r²SCAN on r²SCAN+rVV10 geometries predicts that a surface Ru atom (bonded to H, O and 9 Ru; 1.2 Å below the adsorbate-free surface's top heavy atom; one of 2 alike) beside reacted SiH2I2 (split into HISi (on O and Ru), H (on Ru) and I (on Ru)) on Ru(0001) slab with an ordered (2×2) overlayer of O adatoms in threefold hcp positions (¼ monolayer) (at a coverage of 0.99/nm²) (remark: other products may be lower) has a ground-state Bader charge of Ru of 0.29 e and a Bader charge of Ru with the core hole (hole charge included) of -0.03 e. r²SCAN on r²SCAN+rVV10 geometries predicts that a surface Ru atom (bonded to 6 Al and 4 Ru, and to C of the adsorbate; 0.1 Å above the adsorbate-free surface's top heavy atom) beside reacted COS (split into CO (on Ru) and S (on Al and Ru)) on bare RuAl(110) (coverage 1.00 per nm²) (remark: other products may be lower) has a ground-state Bader charge of Ru of -1.52 e and a Bader charge of Ru with the core hole (hole charge included) of -1.46 e. r²SCAN gives amorphous Cu50Ta50 with one added Ru atom (inserted into the largest voids, then relaxed, average over sites) (remark: a learned potential made the glass) a q_Bader(Ru) at the lowest-barrier saddle point of -1.00 e, an atomic volume of Ru from Bader analysis, saddle point of the easiest hop of 17.9 Å^3, an atomic magnetic moment of Ru at the saddle of the minimum-barrier hop of 0.0 μB and a first-neighbor distance of Ru at the saddle of the hop with the lowest activation energy of 2.38 angstrom.